{"formula": "(101) AgLaOSe surface", "sg": "P4/nmm", "case": "11.2 Å thick film", "xc": "PBEsol", "surface energy σ [J m⁻²]": 0.79}
{"formula": "(110) ordered SrMg0.5Zn0.5 surface", "sg": "P4/mmm", "case": "8.2 Å thick film", "xc": "r2SCAN+SOC", "surface energy σ [J m⁻²]": 0.55}
{"formula": "(100) GaIn5P6 surface", "sg": "C2", "case": "6.2 Å thick film", "xc": "r2SCAN+D3(BJ)", "surface energy σ [J m⁻²]": 0.92}
{"formula": "LaIr2SnSb", "sg": "P4/nmm", "case": "(100) surface, 8.8 Å film", "xc": "HSE06", "remark": "doubtful: it includes the strain energy of another functional's geometry", "surface energy σ [J m⁻²]": 1.11}
{"formula": "(101) MnK2Cl4Br2 surface", "sg": "I4/mmm", "case": "5.7 Å thick film", "xc": "r2SCAN", "surface energy σ [J m⁻²]": 0.09}
{"formula": "(11-20) ordered Cd0.8Hg0.2S0.2Te0.8 surface", "sg": "R3m", "case": "6.8 Å thick film", "xc": "HISS", "remark": "doubtful: it includes the strain energy of another functional's geometry", "surface energy σ [J m⁻²]": 0.26}
{"formula": "(001) CuPt3Mn surface", "sg": "Cmcm", "case": "5.8 Å thick film", "xc": "PBEsol", "remark": "not the ground state", "surface energy σ [J m⁻²]": 2.30}
{"formula": "(100) TaTiScO6 surface", "sg": "P42nm", "case": "7.1 Å thick film", "xc": "GAM", "remark": "doubtful: it includes the strain energy of another functional's geometry", "surface energy σ [J m⁻²]": 0.77}
{"formula": "(010) PdFeSb4 surface", "sg": "P21/c", "case": "9.5 Å thick film", "xc": "r2SCAN+rVV10", "remark": "doubtful: the cells may differ in a second way, such as a distortion that only some of them made, so their differences needn't come from the stated change", "surface energy σ [J m⁻²]": 0.83}
{"formula": "BaPb3", "sg": "R-3m", "case": "(0001) surface, 14.3 Å film", "xc": "HSE06", "remark": "doubtful: it includes the strain energy of another functional's geometry", "surface energy σ [J m⁻²]": 0.36}
{"formula": "(110) W2TaTi surface", "sg": "F-43m", "case": "9.0 Å thick film", "xc": "PBEsol", "surface energy σ [J m⁻²]": 2.78}
{"formula": "(10-11) ilmenite-type magnesium metagermanate surface", "case": "4.1 Å thick film", "xc": "MACE-MPA-0 (machine-learned potential)", "surface energy σ [J m⁻²]": 1.19}